DFT results

Within MACE-MPA-0 (machine-learned potential), K2NaAs (No. 216) is found to have a longitudinal acoustic velocity (polycrystalline average) of 3.474 km/s, a transverse acoustic velocity v_T in polycrystalline form of 1.716 km/s and a θ_D from elastic constants of 187.5 K.
Within DFT (PBEsol), ordered Mg0.5Zn0.5Se (No. 156) is found to have a longitudinal acoustic velocity (polycrystalline average) of 4.364 km/s, a transverse acoustic velocity v_T in polycrystalline form of 2.128 km/s and a θ_D from elastic constants of 245.9 K.
Within rigid-ion Morse (force field), TiSiO4 (No. 216) is found to have a longitudinal acoustic velocity (polycrystalline average) of 8.934 km/s, a transverse acoustic velocity v_T in polycrystalline form of 4.216 km/s and a θ_D from elastic constants of 520.2 K.
Within MACE-MPA-0 (machine-learned potential), HfPd4Au (No. 216) is found to have a longitudinal acoustic velocity (polycrystalline average) of 4.443 km/s, a transverse acoustic velocity v_T in polycrystalline form of 2.192 km/s and a θ_D from elastic constants of 285.8 K.
Within DFT (PBEsol), ordered Ta0.5Nb0.5B2 (No. 47) (1 + 1 superlattice) is found to have a longitudinal acoustic velocity (polycrystalline average) of 7.887 km/s, a transverse acoustic velocity v_T in polycrystalline form of 4.752 km/s and a θ_D from elastic constants of 750.4 K.
Within PET-OMAD-S (machine-learned potential), CdHf3N4 (No. 221) is found to have a longitudinal acoustic velocity (polycrystalline average) of 5.961 km/s, a transverse acoustic velocity v_T in polycrystalline form of 3.461 km/s and a θ_D from elastic constants of 503.6 K.
NiSn2 (No. 225) was studied in PET-OMat-S (machine-learned potential), where its longitudinal acoustic velocity (polycrystalline average) equals 3.522 km/s, its transverse acoustic velocity v_T in polycrystalline form equals 1.647 km/s and its θ_D from elastic constants equals 201.0 K.
La2AgSi (No. 225) was studied in MACE-MPA-0 (machine-learned potential), where its longitudinal acoustic velocity (polycrystalline average) equals 3.487 km/s, its transverse acoustic velocity v_T in polycrystalline form equals 1.734 km/s and its θ_D from elastic constants equals 194.8 K.
Within DFT (PBEsol), Fe6AlGaSi4 (No. 139) is found to have a longitudinal acoustic velocity (polycrystalline average) of 7.739 km/s, a transverse acoustic velocity v_T in polycrystalline form of 4.427 km/s and a θ_D from elastic constants of 667.0 K.
Mg2Zn4Se3S2Te (No. 1) was studied in hybrid DFT (HSE06), where its longitudinal acoustic velocity (polycrystalline average) equals 4.587 km/s, its transverse acoustic velocity v_T in polycrystalline form equals 2.368 km/s and its θ_D from elastic constants equals 273.8 K.
PdCu7 (Fm-3m) was studied in EAM (force field), where its longitudinal acoustic velocity (polycrystalline average) equals 4.299 km/s, its transverse acoustic velocity v_T in polycrystalline form equals 1.942 km/s and its θ_D from elastic constants equals 282.8 K.
Ca4H3F5 (No. 215) was studied in DFT (r2SCAN), where its longitudinal acoustic velocity (polycrystalline average) equals 6.879 km/s, its transverse acoustic velocity v_T in polycrystalline form equals 3.907 km/s and its θ_D from elastic constants equals 544.2 K.
Within SevenNet-0 (machine-learned potential), K2TiTeO6 (No. 225) is found to have a longitudinal acoustic velocity (polycrystalline average) of 7.739 km/s, a transverse acoustic velocity v_T in polycrystalline form of 4.664 km/s and a θ_D from elastic constants of 662.8 K.
Mg5ZnTe6 (No. 157) was studied in DFT (PBEsol), where its longitudinal acoustic velocity (polycrystalline average) equals 3.680 km/s, its transverse acoustic velocity v_T in polycrystalline form equals 1.750 km/s and its θ_D from elastic constants equals 183.7 K.
TaNb2MoCo2 (Fmm2) was studied in DFT (PBEsol), where its longitudinal acoustic velocity (polycrystalline average) equals 5.669 km/s, its transverse acoustic velocity v_T in polycrystalline form equals 2.785 km/s and its θ_D from elastic constants equals 380.2 K.
Within PET-MAD-S 1.6 (machine-learned potential), half-Heusler TaIrGe is found to have a longitudinal acoustic velocity (polycrystalline average) of 4.641 km/s, a transverse acoustic velocity v_T in polycrystalline form of 2.398 km/s and a θ_D from elastic constants of 305.2 K.